{"formula": "Bi3Te", "sg": "Pmmn", "xc": "r2SCAN+rVV10", "DOS(E_F) (with SOC) [per eV per atom]": 0.48}
{"formula": "Ni4Pt3", "sg": "No. 146", "xc": "r2SCAN", "DOS(E_F) (with SOC) [per eV per atom]": 1.16, "atomisation energy per atom including spin-orbit effects [eV per atom]": 4.88}
{"formula": "Sr4AgAu2", "sg": "No. 8", "xc": "r2SCAN", "DOS(E_F) (with SOC) [per eV per atom]": 0.64}
{"formula": "Ni2Pt5Cu2", "sg": "No. 12", "xc": "r2SCAN", "DOS(E_F) (with SOC) [per eV per atom]": 1.07, "atomisation energy per atom including spin-orbit effects [eV per atom]": 4.82}
{"formula": "HfZr3BN3", "sg": "No. 221", "xc": "r2SCAN", "DOS(E_F) (with SOC) [per eV per atom]": 0.29, "atomisation energy per atom including spin-orbit effects [eV per atom]": 7.06}
{"formula": "NiRh2Ir9", "sg": "No. 123", "xc": "r2SCAN", "DOS(E_F) (with SOC) [per eV per atom]": 0.98, "atomisation energy per atom including spin-orbit effects [eV per atom]": 6.04}
{"formula": "La2Pt4AgAs3", "sg": "No. 115", "xc": "r2SCAN", "DOS(E_F) (with SOC) [per eV per atom]": 0.44}
{"formula": "Hf4PdAg", "sg": "No. 123", "xc": "r2SCAN", "DOS(E_F) (with SOC) [per eV per atom]": 0.62}